IrSi contact to AlGaN2 (0001) by DFT (r2SCAN) -> interfacial energy 1.56 J m⁻²